Compound	Case	Functional	Remark	Result
gaseous Pt(OH)	name: hydroxoplatinum	ωB97M-V//ωB97X-D3(BJ)	-	spin multiplicity of the ground state 2
amorphous SiO2 with 4.1 OH per nm²	reaction O-H* + Hf(OtBu)4 → O-Hf(OtBu)3* + tBuOH (Hf(OtBu)4 = tetrakis(tert-butoxo)hafnium) at a full inhibitor layer of (dimethylamino)trimethylsilane (bound by SiMe3(NMe2) + H* → SiC3H9* + C2H7N; 2.8 per nm²), 1.45 nm² cell, gas at 10 Pa	transition-state theory on HSE06-D3(BJ)//r²SCAN+rVV10	not checked against measurements; from a constrained structure, not a true saddle; one patch of a glass that a learned potential made; the slab has a lower form; with estimated vibrations	log10 of the site-normalized net reaction rate in s⁻¹ at 150 °C, with competing channels neglected -28.0; log10 of the site-normalized net reaction rate in s⁻¹ at 250 °C, with competing channels neglected -24.2; log10 of the site-normalized net reaction rate in s⁻¹ at 350 °C, with competing channels neglected -21.6